Computed values

When ScTiRuO6 (space group P312) is calculated with r2SCAN+U, the max. atomic moment is 1.53 Bohr magnetons, the magnetisation μ$_{0M}$ is 0.00 T and the min(E$_{non}$-FM) − E$_{FM}$ is -36 meV per magnetic atom.

We ran r2SCAN+U on LaV3O6 (space group P21/c) and found that its max. atomic moment is 1.55 Bohr magnetons and its min(E$_{non}$-FM) − E$_{FM}$ is -8 meV per magnetic atom.

When RhMo3O12 (space group P1) is calculated with r2SCAN+U, the max. atomic moment is 0.84 Bohr magnetons, the magnetisation μ$_{0M}$ is 0.00 T and the min(E$_{non}$-FM) − E$_{FM}$ is -2 meV per magnetic atom.

When TiTaNb3Te2Se6 (space group P63/mmc) is calculated with PBEsol (remark: the magnetic order is undecided), the max. atomic moment is 0.22 Bohr magnetons, the magnetisation μ$_{0M}$ is 0.00 T, the magnitude of the spin polarization at the Fermi level is 0.00 % and the min(E$_{non}$-FM) − E$_{FM}$ is -2 meV per magnetic atom.

When V5S6 (space group P6322) is calculated with r2SCAN, the max. atomic moment is 2.12 Bohr magnetons, the magnetisation μ$_{0M}$ is 0.07 T and the magnitude of the spin polarization at the Fermi level is 92 %.

We ran r2SCAN on Ca$_{4}$VO$_{5}$ (space group R$\bar{3}$m, no. 166) and found that its max. atomic moment is 2.13 Bohr magnetons, its magnetisation μ$_{0M}$ is 0.00 T and its min(E$_{non}$-FM) − E$_{FM}$ is -246 meV per magnetic atom.

We ran r2SCAN+rVV10 on YbSiBr$_{6}$ (space group P$\bar{3}$, no. 147) (remark: the magnetic order is undecided) and found that its max. atomic moment is 0.44 Bohr magnetons, its magnetisation μ$_{0M}$ is 0.02 T, its magnitude of the spin polarization at the Fermi level is 100 % and its min(E$_{non}$-FM) − E$_{FM}$ is 1 meV per magnetic atom.

When Fe$_{14}$O$_{19}$(OH)$_{4}$ (space group C2, no. 5) is calculated with r2SCAN+U+rVV10, the max. atomic moment is 3.91 Bohr magnetons, the magnetisation μ$_{0M}$ is 0.00 T and the min(E$_{non}$-FM) − E$_{FM}$ is -253 meV per magnetic atom.

When NiScRhO$_{5}$ (space group I4/mmm, no. 139) is calculated with r2SCAN+U, the max. atomic moment is 1.63 Bohr magnetons, the magnetisation μ$_{0M}$ is 0.11 T, the magnitude of the spin polarization at the Fermi level is 99 % and the min(E$_{non}$-FM) − E$_{FM}$ is -30 meV per magnetic atom.

We ran r2SCAN+U on VO(OH) (space group Pnma) and found that its max. atomic moment is 1.53 Bohr magnetons, its magnetisation μ$_{0M}$ is 0.66 T and its min(E$_{non}$-FM) − E$_{FM}$ is 3.7 meV per magnetic atom.

When Lu2NiO4 (space group Cmc21) is calculated with r2SCAN+U (remark: the magnetic order is undecided), the max. atomic moment is 1.69 Bohr magnetons, the magnetisation μ$_{0M}$ is 0.29 T and the min(E$_{non}$-FM) − E$_{FM}$ is 0.0 meV per magnetic atom.

We ran r2SCAN on Mn4AlSnGe (space group P1) (remark: the magnetic order is undecided) and found that its max. atomic moment is 3.74 Bohr magnetons, its magnetisation μ$_{0M}$ is 1.24 T, its magnitude of the spin polarization at the Fermi level is 29 % and its min(E$_{non}$-FM) − E$_{FM}$ is -2 meV per magnetic atom.

We ran r2SCAN on Sr$_{2}$MoOS$_{3}$ (space group Pc, no. 7) and found that its max. atomic moment is 1.31 Bohr magnetons, its magnetisation μ$_{0M}$ is 0.00 T and its min(E$_{non}$-FM) − E$_{FM}$ is -66 meV per magnetic atom.

When SrCr$_{3}$Ga$_{5}$ (space group Amm2, no. 38) is calculated with r2SCAN, the max. atomic moment is 2.77 Bohr magnetons, the magnetisation μ$_{0M}$ is 0.00 T, the magnitude of the spin polarization at the Fermi level is 0.00 % and the min(E$_{non}$-FM) − E$_{FM}$ is -345.1 meV per magnetic atom.

When KSr$_{2}$Ni$_{2}$O$_{6}$ (space group C2, no. 5) is calculated with r2SCAN+U, the max. atomic moment is 1.97 Bohr magnetons, the magnetisation μ$_{0M}$ is 0.00 T and the min(E$_{non}$-FM) − E$_{FM}$ is -5 meV per magnetic atom.

When NbMnGe (space group P$\bar{6}$2m, no. 189) is calculated with PBEsol, the max. atomic moment is 1.93 Bohr magnetons, the magnetisation μ$_{0M}$ is 0.10 T, the magnitude of the spin polarization at the Fermi level is 17 % and the min(E$_{non}$-FM) − E$_{FM}$ is -86 meV per magnetic atom.

When Hf2Mn4Zn3C3 (space group Cmcm) is calculated with r2SCAN, the max. atomic moment is 2.63 Bohr magnetons, the magnetisation μ$_{0M}$ is 0.00 T, the magnitude of the spin polarization at the Fermi level is 0.00 % and the min(E$_{non}$-FM) − E$_{FM}$ is -45 meV per magnetic atom.

We ran r2SCAN on BaMo$_{2}$O$_{6}$ (space group R3m, no. 160) and found that its max. atomic moment is 0.54 Bohr magnetons, its magnetisation μ$_{0M}$ is 0.17 T, its magnitude of the spin polarization at the Fermi level is 100 % and its min(E$_{non}$-FM) − E$_{FM}$ is 5 meV per magnetic atom.

When dhcp cobalt metal is calculated with r2SCAN, the max. atomic moment is 1.92 Bohr magnetons, the magnetisation μ$_{0M}$ is 1.94 T, the magnitude of the spin polarization at the Fermi level is 59 % and the min(E$_{non}$-FM) − E$_{FM}$ is 147 meV per magnetic atom. When Co (hcp, P63/mmc) is measured, the saturation magnetisation is 1.817 T. When Co (phase not stated) is measured, the ordered moment is 1.71 μB (for Co, spin moment, 3d plus 4s, neutron diffraction).

When Li$_{2}$Mn$_{2}$CoRhSb$_{2}$ (space group P$\bar{4}$m2, no. 115) is calculated with r2SCAN (remark: the magnetic order is undecided), the max. atomic moment is 3.84 Bohr magnetons, the magnetisation μ$_{0M}$ is 0.81 T, the magnitude of the spin polarization at the Fermi level is 57 % and the min(E$_{non}$-FM) − E$_{FM}$ is 1 meV per magnetic atom.

We ran r2SCAN on Ca$_{3}$Ti$_{2}$VN$_{6}$ (space group P$\bar{1}$, no. 2) and found that its max. atomic moment is 0.61 Bohr magnetons, its magnetisation μ$_{0M}$ is 0.00 T and its min(E$_{non}$-FM) − E$_{FM}$ is -25 meV per magnetic atom.

When copper zirconate (space group P2$_{1}$, no. 4) is calculated with r2SCAN, the max. atomic moment is 0.64 Bohr magnetons and the min(E$_{non}$-FM) − E$_{FM}$ is -36 meV per magnetic atom.

When NaGaCr2O4 (space group P3m1) is calculated with r2SCAN+U (remark: the magnetic order is undecided), the max. atomic moment is 2.49 Bohr magnetons, the magnetisation μ$_{0M}$ is 0.00 T, the magnitude of the spin polarization at the Fermi level is 32 % and the min(E$_{non}$-FM) − E$_{FM}$ is -30 meV per magnetic atom.

When Ba$_{4}$ZnScOsMoO$_{12}$ (space group Pmmn, no. 59) is calculated with r2SCAN+U+rVV10, the max. atomic moment is 1.29 Bohr magnetons, the magnetisation μ$_{0M}$ is 0.00 T and the min(E$_{non}$-FM) − E$_{FM}$ is -48 meV per magnetic atom.